Calculated properties

1L-MoTe$_{2}$/Ni(110) by r²SCAN+rVV10 => unrelaxed interfacial cleavage energy 1.543 J m-2, vertical distance between the monolayer and the surface 2.125 Å, work function Φ of the contact 4.389 eV, vacuum level shift on adding the 2D layer -0.051 eV